Calculated properties

When β-molybdenum monoboride (Cmcm) (under biaxial strain of +3.6% in the (100) plane) is calculated with MACE-MPA-0 (machine-learned potential), the lowest zone-center optical phonon frequency (negative if imaginary) is 144.3 1/cm.
We ran HSE06+D3 on In2Se2BrI (Cm) and found that its V/N is 34.7 Å3/atom.
We ran r2SCAN on chalcopyrite copper aluminum sulfide (+2% strain applied along the [001] axis) and found that its mean transverse normal strain is -0.766 %.
We ran LDA on TaAg2Cu3 (P4mm) and found that its V/N is 13.7 Å3/atom.